Computed values

r²SCAN gives Rb7Pd6PtF21 (space group R-3) a largest site-resolved magnetic moment of 1.21 μB, a μ_0M_s of 0.00 T and an energy gain of the FM state over the most stable alternative spin configuration of -306 meV per magnetic atom.
r²SCAN predicts that KAg2GeTe4 (space group I-42m) has a bulk modulus B of 29 GPa.
r²SCAN predicts that Y2Bi (space group #139) (no spin) has a shear modulus of 34 GPa and an elastic modulus of 85 GPa.
r²SCAN gives Sc2CoBe2 (space group #71) an E_form of -0.18 eV per atom.